Simulation summary

Crystal	Space group	Case	Theory	Result
orthorhombic NbNiAs	Pnma, orthorhombic	(001) facet, thickness t = 10.8 Å	r²SCAN	density of states within about 0.2 eV of the Fermi level 0.531 states/eV per atom
orthorhombic Sc3GeTe2	Fddd, orthorhombic	(001) facet, thickness t = 6.0 Å	r²SCAN+SOC	work function 3.70 eV